Calculated properties

Formula	Space group	Method	Cell volume per atom [Å³/atom]
WSSe	R3m	r2SCAN+D3(BJ)	19.2
Sc2MnRh3	P-3m1, No. 164	PET-OMat-S (machine-learned potential)	15.9